Simulation summary

An N atom (in N2; bonded to N, and to Ni of the surface) of reacted N2O (split into N2 (on Ni) and O (on Al and Ni)) on pristine NiAl(110) (surface coverage 1.08 nm⁻²) was studied in r2SCAN ΔSCF on r2SCAN+rVV10 geometries (remark: its lab check passed, but had no case like this; other products may be lower), where its N 1s XPS peak position on a Fermi-referenced binding-energy scale calibrated with one measured line equals 400.67 eV.
Within optB88-vdW//r2SCAN+rVV10, the reaction Ru(tmm)(CO)3 → Ru(tmm)(CO)2* + CO* (Ru(tmm)(CO)3 = tricarbonyl(trimethylenemethane)ruthenium) at a full inhibitor layer of butyltrihydroxysilane (bound by Si(nBu)(OH)3 → SiC4H11O3* + ½ H2; 5.6 per nm²), less one molecule per cell, on bare TiN(100) (1.78 nm² cell) (remark: not checked against measurements; from a constrained structure, not a true saddle) is found to have a TS energy relative to separated reactants of 6.39 eV, an activation energy from the adsorbed state of 7.24 eV and a shift of the transition-state energy by the inhibitor, inhibited less uninhibited surface, each at its best site of 6.96 eV.
Within PBE0-D3(BJ)//ωB97X-D3(BJ), the gas-phase dissociative ionization e⁻ + Ir(EtCp)(C2H4) → Ir(EtCp)⁺ + C2H4 + 2 e⁻ (remark: not checked against measurements) is found to have a thermodynamic threshold (T = 0 K) of 9.32 eV.
Within PBEsol + Landauer transport, the Σ29 (520)[001] symmetric tilt grain boundary in bcc W (remark: the same calculation in r2SCAN missed its lab check) is found to have an AR of 1.33 fΩ m², a mean electron reflectance of 55.7 % and a Landauer G/A of 0.4190 ×10¹⁵ S/m².
Within B3LYP-D4/C-PCM, the intermediate in the aqueous cleavage of the Si-N bond of Si(OH)3-N(CH3)2 (a cluster model of SiCN) by acid hydrolysis with H3O⁺ (3 further explicit waters, etchant at 1 mol/L, associative path; at this point: adduct) is found to have a Si(central)–N(leaving) bond length of 1.950 Å.
A Zn atom (neighbours O at 1.93, 1.98, 2.01 and 2.11 Å; H at 1.67 Å; nearest metal In at 2.95 Å; 1.67 Å from the defect) at interstitial H (charge 0; as H on metal; nearest metals Zn at 1.7 Å, Zn at 1.7 Å, Zn at 2.4 Å, Zn at 2.5 Å and Zn at 2.9 Å) in amorphous InZnO_x (In/Zn = 1/5) was studied in HSE06 on r2SCAN geometries (remark: a learned potential made the glass; the structure isn't a minimum in HSE06; this form is never the stable one in HSE06), where its s-projected atomic spin population (PAW sphere) equals -0.012 electrons, its p spin population ρp inside the atom's PAW sphere equals 0.003 electrons and its on-site d spin population (PAW sphere) equals 0.074 electrons.
Within DD-PBE0, H interstitial in amorphous In-Ga-Zn-O (In:Ga:Zn = 1:1:2) (32 sampled electron trap sites, EF at the CBM) (remark: a learned potential made the glass) is found to have a site fraction with stable q = +1 of 84 % and a site fraction with stable q = -1 of 16 %.
Within DFT-r2SCAN, an In atom (bonded to 5 O; 3.66 Å from the defect) at an O vacancy holding one H (charge -1; as H on metal; the missing O was bonded to 2 In and 1 Ga; nearest metals Ga at 1.7 Å, In at 2.6 Å, Ga at 3.2 Å, Zn at 3.3 Å and In at 3.5 Å) in a-InGaZnO₄ (low density, 4.75 g/cc) (remark: not checked against measurements; a learned potential made the glass; it may ionize in a larger cell; metals trap two of the electrons, and in HSE06 such forms are almost never as stable as charge +1; without the cell's charged background, about 0.2 eV higher per unit of positive charge; with the core hole its sign may differ) is found to have an In 1s binding energy shift without final-state effects, relative to the In average in the defect-free film of -0.18 eV and a change in the atom's initial-state In 1s binding energy on introducing the defect of -0.03 eV.